crystal & space group & case & method & remark & result \\
\hline
slab model of the antipolar orthorhombic Pbca HfO$_{2}$ (010) surface (free-standing, 4 cation layers) & - & 10.0 x 5.2 x 5.0 Å reference cell for hkl, uncovered surfaces & HSE06 on r2SCAN+rVV10 geometries & not checked against measurements & total energy of the corresponding bulk phase relative to the bulk m-phase (P21/c) 57.8 meV per cation \\
beta-Si$_{3}$N$_{4}$ & - & O$_\text{N}$-Si$_\text{N}$ pair, lowest-energy structure taken separately for each charge & HSE06 & the supercell may bias an open shell's anisotropy; it may have changed its form; not checked against measurements & ε(-1/-2) − E$_{VBM}$ at -2% biaxial (001) strain 4.714 eV \\
Si & - & point defect Fe$_\text{i}$ & HSE06 & a lower state may be missing; this method missed its lab check on levels & PL band width W(300 K) for hole capture by the 0 state 0.19 eV \\
MgO & Fm-3m & Pt on Mg's site, charge +2, no free-carrier scattering, 1e20 defects/cm³ & r2SCAN + T-matrix and Boltzmann transport & this method missed its lab check on dopants that give free carriers & κ$_{L}$ (300 K, defect mass perturbation only) 41.6 W/mK \\
C & Fd-3m & interstitial H, in its lowest form at each charge & HSEsol & - & ε(0/+) − E$_{v}$ 1.65 eV; pressure derivative of the (+1/0) level position above the valence-band maximum 10 meV/GPa; pressure coefficient of E$_{C}$ − ε(+1/0) -5 meV/GPa \\
InP & - & point defect As$_\text{In}$, charge +2, atom: P with 1 As at 2.37 Å and 3 In at 2.65 Å, 2.4 Å from the defect & HSE06 ΔSCF on r2SCAN geometries & such values missed their lab check, which had only other elements; one k-point can split like atoms by about 0.3 eV & P 2p BE shift vs. pristine crystal 1.31 eV \\
gaseous LaOCl & - & name: chlorooxolanthanum & CCSD(T)//ωB97X-D3(BJ) & not checked against measurements & ionization energy without geometry relaxation 9.31 eV; IE_ad 9.15 eV; vertical electron affinity EA_v 0.99 eV; adiabatic electron affinity E$_{ea}$ 1.00 eV; negative-ion vertical detachment energy 1.10 eV \\
interfacial Ta at coincident Mo(110)/Ru(0001) & - & 1.05 nm² of interface per solute atom, supercell with 15:16 surface cells, rotation angle 24.7°, in-plane strains in Ru of 3% and 0.9% & r2SCAN & this method missed its lab check; an idealized interface, with no sites tried inside the Ru & Rice-Wang change in work of separation per solute atom, solute on the Mo fracture surface (negative if embrittling) 0.14 eV; ΔW$_{sep}$ (solute on the Mo fracture surface) 0.02 J/m^2 \\
polar Pca21 ZrO$_{2}$ containing 6.25 La atoms per 100 cation sites and 1.56 compensating vacancies per 100 O sites (dopants successively filling adjacent cation sheets normal to [001]) & - & zero stress, Zr$_{30}$La$_{2}$O$_{63}$ supercell, single domain, axis 1 ∥ long axis, axis 3 ∥ P (fluorite reference) & r2SCAN & not checked against measurements & piezoelectric strain constant d$_{33}$ -2.4 pm/V; piezoelectric strain constant d$_{31}$ -3.2 pm/V; piezoelectric strain constant d$_{32}$ -4.6 pm/V; piezoelectric strain constant d$_{15}$ -3.5 pm/V; piezoelectric strain constant d$_{24}$ 9.7 pm/V; d33,f piezo coefficient of a clamped thin film (c-axis direction) -4.79 pm/V \\
surface-hydroxylated m-ZrO$_{2}$(-111) (4.5 OH_br/nm²) & - & surface O atom (bonded to 3 Zr, and to Zr of the adsorbate; 1.0 Å below the adsorbate-free surface's top heavy atom) beside the adsorbed product of the step O-Zr(NMe2)3* + H2O → O-Zr(NMe2)2(OH)* + HNMe2 (earlier: Zr(NMe2)4 binds at O-H and loses NMe2 as HNMe2), θ = 0.75 nm⁻² & PBEsol ΔSCF on r2SCAN+rVV10 geometries & its lab check passed, but had no case like this; the product may have lower forms & O 1s BE (vs. E$_{vac}$ of the adsorbate-free surface, one-point calibration to experiment) 534.75 eV; ΔBE(O 1s) vs. the substrate peak -0.08 eV \\
gas-phase reaction TeH(nPr) → TeH2 + propene & - & - & transition-state theory on ωB97M(2)//PBE0-D3(BJ) & not checked against measurements & log10[k∞(200 °C)/s⁻¹] -11.0; log10[k∞(300 °C)/s⁻¹] -6.5; log10[k∞(400 °C)/s⁻¹] -3.4 \\
amorphous InGaZnO$_{4}$ generated with a cooling rate of 270 K/ps & - & O atom (bonded to 3 In and 1 Zn; 3.43 Å from the defect) at an O vacancy holding one H (charge +1; as H on metal; the missing O was bonded to 1 In and 3 Zn; nearest metals Zn at 1.9 Å, Zn at 2.3 Å, In at 2.6 Å, Zn at 2.9 Å and Ga at 3.2 Å) & r2SCAN & such values missed their lab check; a learned potential made the glass; includes a lasting rearrangement of the glass & ¹⁷O quadrupolar coupling constant C_Q 3.06 MHz; asymmetry parameter η of the electric field gradient tensor 0.27 \\
the aqueous cleavage of the Ge-H bond of GeH(GeH3)2-H (a cluster model of germanium) by water & - & no further explicit waters, etchant at 1 mol/L, direct path with no adduct & ωB97M-V/C-PCM//B3LYP-D4 & this method missed its lab check; ωB97M-V's barriers for Ge and SiGe are far above those from measured etch rates & ΔG‡(25 °C, largest rise from reactants or any earlier minimum) 212.8 kJ mol⁻¹; base-10 logarithm of the per-bond Eyring rate (s⁻¹) in neat water at 25 °C -24.5 \\
In-Ga-Zn oxide (amorphous, 3:1:1 metal atomic ratio) & - & O atom (neighbours Zn at 1.94 Å (which has 4 O), In at 2.07 Å (6 O), In at 2.14 Å (5 O)), sample 1, generated by quenching, no defect introduced, smeared by 1 eV, energy axis anchored to the peak position measured for ZnO & LAK with a full core hole on r2SCAN geometries & not checked against measurements; a learned potential made the glass & σ$_{peak}$ (O K-edge absorption, 1st of 3 peaks) 1.07 Mb; X-ray absorption cross-section σ at the 2nd of 3 O K-edge peaks 0.64 Mb; absolute height of the 3rd of 3 oxygen K-edge absorption peaks 0.51 Mb \\
coincidence interface of Al-terminated θ-CuAl2(001) with O-terminated α-quartz SiO2(0001) & - & 3:5 coincidence cell, rotation angle 15°, SiO$_{2}$ strained by 3.5% and -0.4% & r2SCAN+rVV10 & not checked against measurements; an idealized interface; the partner is strained, as a thick film wouldn't be; a lower structure may exist; the partner has distorted; the bare oxygen-rich face may have a lower form & W$_{sep}$ for cleavage within the CuAl$_{2}$, interfacial CuAl$_{2}$ layer left on the interface 2.76 J/m^2 \\
sublimation In2(C7H10F6NO2)2(Me)4(s) → In2(C7H10F6NO2)2(Me)4(g) (C7H10F6NO2 has SMILES COCCNCC([O-])(C(F)(F)F)C(F)(F)F) & - & 2 formula units per primitive cell of the P21/c molecular crystal & r2SCAN+rVV10//rev-vdW-DF2 & the same calculation in rev-vdW-DF2 missed its lab check on differences between like compounds & static energy of sublimation ΔE$_{sub}$, phonons and molecular vibrations excluded 184.5 kJ mol⁻¹; molar sublimation enthalpy Δ_subH_m(298 K) 177.9 kJ mol⁻¹ \\